Calculated properties

DFT (r2SCAN) predicts that YPdAl5 (space group P4/mmm) (on the lattice of YNiAl5) has an average nearest-neighbor distance of 2.628 Å and an avg. NN distance at the Pd site (8 neighbors) of 2.511 Å. r2SCAN+rVV10 predicts that FeCoS2 (space group P-4m2) (constrained to the MnCoS2 lattice) has an average nearest-neighbor distance of 2.157 Å and an avg. NN distance at the Fe site (4 neighbors) of 2.157 Å. DFT (r2SCAN) predicts that Cd3Pb2STe4 (space group R3m) (on the lattice of Cd3Hg2STe4) has an average nearest-neighbor distance of 2.749 Å and an avg. NN distance at the Pb site (4 neighbors) of 2.981 Å. DFT (r2SCAN) gives La2Au3Ag (space group Pmm2) (constrained to the La2Au3Cu lattice) an average nearest-neighbor distance of 2.849 Å and an avg. NN distance at the Ag site (3 neighbors) of 2.645 Å.